First-principles data

Compound	Space group	Functional	Result
AlAsZr₄	P4/mcc	DFT (r2SCAN)	electronic DOS in a window of about ±0.4 eV centered on the Fermi energy 0.612 states/eV per atom
Co₃Fe₄Ni	Pmmm	DFT (r2SCAN)	electronic DOS in a window of about ±0.4 eV centered on the Fermi energy 0.679 states/eV per atom; spin polarization near EF -60.29 %; largest single-site spin moment (m_max) 3.118 Bohr magnetons